{"formula": "ordered Sn0.2Ge0.7Si0.1", "sg": "P1", "xc": "HSE03", "me* [m_0]": 0.02}
{"formula": "CsIF", "sg": "I4/mmm", "xc": "r²SCAN", "me* [m_0]": 1.09}
{"formula": "ordered AgI0.25Cl0.25Br0.5", "sg": "I-4", "xc": "GGA-PBEsol", "me* [m_0]": 0.18}
{"formula": "Ba2SH2", "sg": "I4/mmm", "xc": "GGA-PBEsol", "me* [m_0]": 0.50}
{"formula": "CdZn2S3", "sg": "I-4m2", "case": "+1.5% biaxial strain parallel to (001)", "xc": "LDA", "me* [m_0]": 0.14}
{"formula": "NaBTiO4", "sg": "I-4", "xc": "r²SCAN", "me* [m_0]": 4.54}
{"formula": "LaIBr2", "sg": "Cmc21", "xc": "r2SCAN+D3(BJ)", "me* [m_0]": 2.07}
{"formula": "AgCuZnSiTe2Se2", "sg": "P1", "xc": "r²SCAN", "me* [m_0]": 0.12}
{"formula": "Cs2LiAlCl6", "sg": "Fm-3m", "xc": "SCAN", "me* [m_0]": 0.51}
{"formula": "K2InBiI6", "sg": "R3", "xc": "GGA-PBEsol", "me* [m_0]": 0.28}
{"formula": "Li2TeSeO6F2", "sg": "Cm", "xc": "r2SCAN+D3(BJ)", "me* [m_0]": 0.87}
{"formula": "Cs2Ca2AsP", "sg": "P4mm", "xc": "r²SCAN", "me* [m_0]": 0.55}
{"formula": "Ca4PAsO", "sg": "I4mm", "xc": "r²SCAN", "me* [m_0]": 0.31}
{"formula": "Cu2ZnZrSe4", "sg": "I-4", "xc": "GGA-PBEsol", "me* [m_0]": 0.56}
{"formula": "ordered Ag3Ta0.5Nb0.5S4", "sg": "P-4m2", "xc": "GGA-PBEsol", "remark": "doubtful", "me* [m_0]": 0.52}
{"formula": "lithium hexafluorobismuthate", "sg": "P312", "xc": "r²SCAN", "me* [m_0]": 1.01}
{"formula": "Sn2SSe3", "sg": "C2", "xc": "optB88-vdW", "me* [m_0]": 0.25}
{"formula": "B6N2P2SbAs", "sg": "P1", "xc": "GGA-PBEsol", "me* [m_0]": 0.44}
{"formula": "ordered Mg0.2Cd0.8Te0.4Se0.6", "sg": "P1", "xc": "AM05", "me* [m_0]": 0.09}
{"formula": "ordered CaMg0.5Cd0.5O2", "sg": "Cmmm", "xc": "r2SCAN+D3(BJ)-ATM", "me* [m_0]": 0.30}
{"formula": "ordered Ba0.5Sr0.5CaSi", "sg": "Pmn21", "xc": "HLE17", "me* [m_0]": 0.33}
{"formula": "Ag3NbSe4", "sg": "P-43m", "xc": "GGA-PBEsol", "me* [m_0]": 1.17}
{"formula": "SrMgPCl", "sg": "P3m1", "xc": "r²SCAN", "me* [m_0]": 0.56}
{"formula": "Pb3HgSTe3", "sg": "R3m", "xc": "mTASK", "me* [m_0]": 0.21}